Task: estimate the HISS result for an O vacancy with added S near the interface of amorphous HfO2 on amorphous In2O3 (1.0 Å into the amorphous HfO2 from interface 1) (remark: one site in one model; the same calculation in HSE06 missed its lab check).
Answer: thermodynamic transition level ε(+4/+2) relative to the valence band maximum of amorphous In2O3 1.47 eV and thermodynamic transition level ε(+2/0) relative to the valence band maximum of amorphous In2O3 2.24 eV